Computed values

Compound; Symmetry; Method; Mean C–neighbor distance (4 nearest neighbors) [Å]
CSi3; P2/m; r²SCAN; 1.911